First-principles data

CH3CHC(C)O on Mo(321) / rev-vdW-DF2 / smallest bond length between C of the adsorbate and Mo of the surface: 2.08 Å / smallest bond length between O of the adsorbate and Mo of the surface: 1.99 Å / smallest bond length between H of the adsorbate and Mo of the surface: 2.11 Å / max. C-C bond length (adsorbate): 1.50 Å / length of the C–O bond in the adsorbed state: 1.36 Å / longest C-H bond length in the adsorbate: 1.16 Å